- TeSe₅ in C2, No. 5: GW (G0W0@r2SCAN) calculated least direct gap 1.50 eV, quasiparticle weight at valence top 0.74, quasiparticle weight at conduction bottom 0.75, calculated band gap with spin-orbit coupling 1.33 eV, calculated least direct gap with spin-orbit coupling 1.38 eV
- CuSb₃(PO₄)₆ in R3, No. 146: r2SCAN gap slope with pressure 35.8 meV/GPa, calculated gap slope with log volume -2.64 eV, calculated least direct gap slope with log volume -4.20 eV, log moment slope with log volume 0.02, hydrostatic bulk modulus 73.7 GPa
- Cs₂Pm₂PaSe₆ in C2/m, No. 12: r2SCAN+rVV10 distance to the next valence band of its spin 1.80 eV, distance to the valence top of the other spin 1.77 eV
- La4PdGe2 in I-42d: r2SCAN quadrupole coupling size (Pd) 315 MHz, highest NQR line (Pd) 94.4 MHz, field gradient Vzz (Ge) -3.44 ×10²¹ V/m², field gradient's asymmetry (Ge) 0.74, quadrupole coupling size (Ge) 16.3 MHz, highest NQR line (Ge) 2.59 MHz